Calculated properties

an N vacancy close to the Si₃N₄/GaN interface for the two polar orientations of GaN (5.5 Å into the amorphous Si3N4 from interface 1, the Ga face, (0001), of GaN against Si3N4, at a site bonded to 3 Si) was studied in HSE (remark: one site in one model; the defect moves or rebonds away from this site), where its total spin moment in charge state -1 equals 0.00 μ_B and its smallest Si-Si interatomic distance across the vacant site (charge state -1) equals 4.13 Å. interstitial H near the interface of fully strained Si₀.₇₅Ge₀.₂₅ on Si(001) (4.1 Å into the Si0.75Ge0.25 from interface 1, bonded to 1 Ge + 1 Si at charge +1, bonded to 1 Si at charge -1) was studied in HSE (remark: one site in one model), where its total spin moment in charge state -1 equals 0.00 μ_B, its nearest-neighbour distance of the H atom (H–Si), q = -1 equals 1.638 Å and its Q(H) from IAO analysis, charge state -1 equals -0.22 e. Within HSE, N_O with added F near the a-Al₂O₃/a-InGaZnO₄ interface (0.2 Å into the amorphous InGaZnO4 from interface 1) (remark: one site in one model; its depth differs with its charge) is found to have a total spin moment in charge state +3 of 1 μ_B and a maximum Hirshfeld spin moment on a single atom (N), charge state +3 of 0.53 μ_B. Within HSE, an O vacancy–N complex near the amorphous Al₂O₃/bixbyite In₂O₃(001) interface (5.2 Å into the amorphous Al2O3 from interface 1) (remark: one site in one model; the passivant doesn't stay bonded at the defect) is found to have a total spin moment in charge state +4 of 1 μ_B, a nearest-neighbour distance of the N atom (N–O), q = +4 of 1.141 Å, a Q(N) from IAO analysis, charge state +4 of 0.18 e and a maximum Hirshfeld spin moment on a single atom (N), charge state +4 of 0.56 μ_B. free-standing 2H-WS₂ monolayer with B at the S site was studied in HSE (remark: such sites, shapes and spins missed their lab check), where its net spin polarization N_↑ − N_↓ in the +1 charge state equals 0.0 μ_B, its nearest-neighbour B–W distance in charge state +1 equals 2.05 Å, its Bader charge of the B atom in charge state +1 equals -0.41 e, its net spin polarization N_↑ − N_↓ in the 0 charge state equals 1 μ_B, its nearest-neighbour B–W distance in charge state 0 equals 2.08 Å and its Bader charge of the B atom in charge state 0 equals -0.40 e. Mg interstitial in hydrogenated amorphous silicon (a-Si:H, 10 at.% H) (charge 0, mean over cells) was studied in r²SCAN (remark: a learned potential made the glass), where its M_tot (initial state of migration) equals 0 μ_B, its Mg nearest-neighbor distance before migration equals 2.60 Å and its elastic strain energy of the glass network at the start of migration equals 1.22 eV. a Si vacancy with added 2 H near the interface of HfO2/SiO2 on Si0.75Ge0.25(001) strained to Si (3.1 Å into the Si0.75Ge0.25 from interface 1, the upper (001) face of Si0.75Ge0.25 against SiO2) was studied in HSE (remark: one site in one model), where its total spin moment in charge state -1 equals 1 μ_B and its maximum Hirshfeld spin moment on a single atom (Si), charge state -1 equals 0.28 μ_B. Within HSE, V_O with added F near the a-SiO₂/a-InGaZnO₄ interface (model 2) (1.7 Å into the amorphous SiO2 from interface 1) (remark: one site in one model) is found to have a total spin moment in charge state +1 of 0.00 μ_B, a nearest-neighbour distance of the F atom (F–Si), q = +1 of 1.697 Å and a Q(F) from IAO analysis, charge state +1 of -0.47 e.